{"formula": "AlIr4", "sg": "I4/m, tetragonal", "xc": "r2SCAN", "E_f [eV atom⁻¹]": -0.33}
{"formula": "In2RbCsCl4", "sg": "P2/m, monoclinic", "xc": "r²SCAN+rVV10", "NN In–Cl separation [Å]": 3.17, "NN Rb–Cl separation [Å]": 3.30, "NN Cs–Cl separation [Å]": 3.37}
{"formula": "La6NiOs2Br3", "sg": "C2/m", "xc": "r²SCAN+rVV10", "ε1 at 633 nm": 8.5, "imaginary part of the dielectric function at 633 nm": 9.4}
{"formula": "CsPH2Cl8", "sg": "P-1, triclinic", "xc": "r²SCAN+rVV10", "average Bader volume of Cs [Å^3]": 35.6, "average Bader volume of P [Å^3]": 7.0, "average Bader volume of H [Å^3]": 3.8, "average Bader volume of Cl [Å^3]": 29.7}
{"formula": "Zr2GeSb", "sg": "R-3m", "xc": "r2SCAN", "Zr 4d PDOS per atom integrated over occupied states": 3.0, "mean energy of the filled zirconium 4d states measured from the Fermi level [eV]": -2.62, "Ge 4s PDOS per atom integrated over occupied states": 1.4, "mean energy of the filled germanium 4s states measured from the Fermi level [eV]": -8.95, "Ge 4p PDOS per atom integrated over occupied states": 3.1, "mean energy of the filled germanium 4p states measured from the Fermi level [eV]": -2.78}
{"formula": "CuPd6Hf", "sg": "P4/mmm, tetragonal", "xc": "r2SCAN", "11 component of the elastic stiffness tensor in Voigt notation [GPa]": 280, "12 component of the elastic stiffness tensor in Voigt notation [GPa]": 104, "13 component of the elastic stiffness tensor in Voigt notation [GPa]": 164, "33 component of the elastic stiffness tensor in Voigt notation [GPa]": 223, "44 component of the elastic stiffness tensor in Voigt notation [GPa]": 95.0, "66 component of the elastic stiffness tensor in Voigt notation [GPa]": 23.7}
{"formula": "Co2BaSbF8", "sg": "P-1, triclinic", "xc": "r²SCAN+U", "ωp [eV]": 0.49, "RMS Fermi velocity [×10⁵ m/s]": 0.42, "ρ·λ [×10⁻¹⁶ Ω m²]": 91.3, "smallest principal plasma frequency [eV]": 0.12, "maximum plasma energy ħω_p [eV]": 0.75, "electrical resistivity times electron mean free path (ρ·λ) for transport along the best axis [×10⁻¹⁶ Ω m²]": 40.1}
{"formula": "Ta2InB", "sg": "P63/mmc", "xc": "r2SCAN", "unscreened Drude plasma energy [eV]": 3.48, "lowest plasmon energy [eV]": 19.18, "solar absorptance αs (opaque) [%]": 49, "light transmittance τv of a 10 nm layer [%]": 28, "width of the photon-energy range with hyperbolic dispersion [eV]": 0.00, "mean interband ε″ (800–2500 nm)": 29}